Compound & System & Functional & Remark & Mean energy change of the reaction on going from zero to this coverage [eV] & Average reaction energy from 0.9 per nm² to this coverage [eV] \\
\hline
rearranged configuration of a-InGaZnO$_4$ with surface OH after HCl adsorption at 1.7 molecules/nm² & reaction HCl(g) → HCl(surface, split or whole), 1.16 nm² cell & r2SCAN+rVV10 & not checked against measurements; a rebuilt layer, which a real surface needn't reach; one patch of a glass that a learned potential made & -1.84 & -1.65 \\